Simulation summary

r2SCAN meta-GGA predicts that a (001)-oriented As2Ca surface in P2_1/m (As-terminated, with Ca beneath) has a scalar surface stress ½ Tr f (positive if tensile) of -2.8 N/m.
r2SCAN meta-GGA predicts that a (100)-oriented GaLaOSe2 surface in Pca2_1 (terminated by a half-occupied layer of O, with Ga beneath) has a scalar surface stress ½ Tr f (positive if tensile) of 0.5 N/m.
r2SCAN meta-GGA gives a (001)-oriented N3WY surface in P2_1/m (N-terminated, with W beneath) a scalar surface stress ½ Tr f (positive if tensile) of 3.5 N/m.
r2SCAN meta-GGA gives a (100)-oriented Sc3Se surface in Cmcm (Sc3Se-terminated, with Sc3Se beneath) a scalar surface stress ½ Tr f (positive if tensile) of 1.6 N/m.
r2SCAN meta-GGA predicts that a (100)-oriented O2Sr surface in Pnma (O2Sr-terminated, with O2Sr beneath) has a scalar surface stress ½ Tr f (positive if tensile) of 0.4 N/m.
r2SCAN meta-GGA gives a (011)-oriented orthorhombic perovskite EuNbO3 surface (terminated by a half-occupied layer of Nb, with O beneath) a scalar surface stress ½ Tr f (positive if tensile) of 1.2 N/m.
r2SCAN meta-GGA gives the (001) surface of NdNi2Si2 in I4/mmm (ending in half a plane of Nd over Si) a scalar surface stress ½ Tr f (positive if tensile) of 1.3 N/m.
r2SCAN meta-GGA predicts that a (10-10)-oriented Al3IrLa3Si2 surface in P-62m (La-terminated, with Si beneath) has a scalar surface stress ½ Tr f (positive if tensile) of 0.5 N/m.
r2SCAN meta-GGA predicts that a (101)-oriented FeNb4Si surface in P4/mcc (terminated by 2 Nb, with FeSi beneath) has a scalar surface stress ½ Tr f (positive if tensile) of 1.9 N/m.
r2SCAN meta-GGA predicts that a (011)-oriented Al5Pd2Sr surface in Immm (terminated by a half-occupied layer of Sr, with Al beneath) has a scalar surface stress ½ Tr f (positive if tensile) of 1.1 N/m.
r2SCAN meta-GGA gives a (100)-oriented AsCrMn surface in P4/nmm (AsCrMn-terminated, with AsCrMn beneath) a scalar surface stress ½ Tr f (positive if tensile) of 0.9 N/m.
r2SCAN meta-GGA gives a (010)-oriented F5SVZn surface in P-1 (terminated by a half-occupied layer of V, with 3 F beneath) a scalar surface stress ½ Tr f (positive if tensile) of -0.3 N/m.
r²SCAN+rVV10 predicts that the (11-20) surface of CdInPS in R3m (ending in CdInPS over CdInPS) has a scalar surface stress ½ Tr f (positive if tensile) of 0.3 N/m.
r2SCAN meta-GGA gives the (112) surface of D022 VPd3 in I4/mmm (ending in VPd3 over VPd3) a scalar surface stress ½ Tr f (positive if tensile) of 1.3 N/m.
r2SCAN meta-GGA gives a (001)-oriented Cu2LaO4 surface in I4_1/a (terminated by a half-occupied layer of Cu, with 2 O beneath) a scalar surface stress ½ Tr f (positive if tensile) of 1.2 N/m.
r2SCAN meta-GGA predicts that a (111)-oriented Cr3Ga surface in Pm-3n (terminated by a half-occupied layer of Ga, with 3 Cr beneath) has a scalar surface stress ½ Tr f (positive if tensile) of 0.8 N/m.
r2SCAN meta-GGA gives a (010)-oriented Ir2Ti3W surface in Cmmm (TiIr-terminated, with TiW beneath) a scalar surface stress ½ Tr f (positive if tensile) of 2.4 N/m.
r2SCAN meta-GGA predicts that a (101)-oriented Hf3NiSb7 surface in Pnma (Sb-terminated, with Sb and Sb beneath) has a scalar surface stress ½ Tr f (positive if tensile) of 0.7 N/m.
r2SCAN meta-GGA gives a (001)-oriented Ga3MgSr surface in I-4m2 (terminated by a half-occupied layer of Sr, with Ga beneath) a scalar surface stress ½ Tr f (positive if tensile) of 1.2 N/m.
r2SCAN meta-GGA gives the (010) surface of BaPdSn in P21/c (ending in Pd over BaSn) a scalar surface stress ½ Tr f (positive if tensile) of 0.3 N/m.
r2SCAN meta-GGA gives a (010)-oriented BaGaIn surface in C2/m (BaGaIn-terminated, with BaGaIn beneath) a scalar surface stress ½ Tr f (positive if tensile) of 0.9 N/m.
r2SCAN meta-GGA gives a (110)-oriented β-W-type InNb3 surface (terminated by a half-occupied layer of In, with Nb beneath) a scalar surface stress ½ Tr f (positive if tensile) of 2.9 N/m.
r2SCAN meta-GGA gives a (0001)-oriented Ge9Pd25 surface in P-3 (terminated by a half-occupied layer of Pd, with 3 Pd beneath) a scalar surface stress ½ Tr f (positive if tensile) of 2.1 N/m.
r²SCAN+rVV10 gives a (10-1)-oriented SSeTeZr surface in P2_1/m (Se-terminated, with Zr beneath) a scalar surface stress ½ Tr f (positive if tensile) of 0.2 N/m.